First-principles data

hydroxylated m-ZrO2(-111) at a bridging OH coverage of 4.5 nm⁻², surface Zr atom (bonded to 6 O, and to N of the adsorbate; 1.5 Å below the adsorbate-free surface's top heavy atom; one of 2 alike) beside the adsorbed product of the step O-H* + Hf(NMe2)4 → O-Hf(NMe2)3* + HNMe2, adsorbed at a surface density of 0.75 × 10¹⁴ per cm²
functional: PBEsol ΔSCF on r2SCAN+rVV10 geometries
remark: its lab check passed, but had no case like this; its calibration, in a metal, may not carry over; the product may have lower forms; less sure for a transition metal in a compound
core-level Zr 3d5/2 binding energy (from the vacuum level of the adsorbate-free surface, calibrated to one measured line): 185.71 eV